Calculated properties

| compound | space group | method | volume [Å³ per atom] |
|---|---|---|---|
| GeMgN<sub>4</sub>Pb<sub>2</sub> | Ama2 | PET-OMat-S (machine-learned potential) | 15.8 |